| Formula | Space group | Theory | Result | lab value |
|---|---|---|---|---|
| Pd3Si | Pnma | vdW-DF-cx | formation energy -0.62 eV per atom | formation enthalpy = -253 kJ/mol (298 K) |
| rocksalt potassium chloride | - | revPBE+D3 | highest phonon at Γ with LO-TO splitting 207 cm⁻¹; LO phonon at Γ 207 cm⁻¹ | zone-centre LO phonon = 214 cm⁻¹ (infrared reflectivity oscillator fit) |